Simulation summary

When Al3BN2P2 (Pm) is calculated with DFT-r2SCAN, the mass per unit volume is 2.876 g/cm^3, the average distance from each atom to its closest neighbor is 1.861 angstrom, the a is 5.460 angstrom, the cell parameter along the b axis is 3.288 angstrom, the lattice parameter c is 5.845 angstrom and the conventional-cell β is 90.19 degrees.
When cubic LiScPtSn (F-43m, cubic) ((001)-plane biaxial strain: +1%) is calculated with DFT-r2SCAN, the mass per unit volume is 8.818 g/cm^3, the average distance from each atom to its closest neighbor is 2.818 angstrom, the shortest Sc–X distance (X in the first shell) is 2.818 angstrom, the d_max from Sc to its first coordination shell is 2.818 angstrom and the (001) out-of-plane strain is -1.054 %.
We ran DFT-HSE06 on tetragonal LiCuInAlTe4 (I-4, tetragonal) and found that its mass per unit volume is 4.981 g/cm^3, its average distance from each atom to its closest neighbor is 2.665 angstrom, its a is 6.220 angstrom, its lattice parameter c is 12.46 angstrom, its average distance between Cu and its 4 nearest neighbours is 2.634 angstrom and its average distance between Li and its 4 nearest neighbours is 2.713 angstrom.
When W2CoRu5 (I4/mmm) is calculated with DFT-r2SCAN, the mass per unit volume is 14.15 g/cm^3, the average distance from each atom to its closest neighbor is 2.683 angstrom, the a is 5.372 angstrom, the lattice parameter c is 7.581 angstrom and the average distance between W and its 12 nearest neighbours is 2.684 angstrom.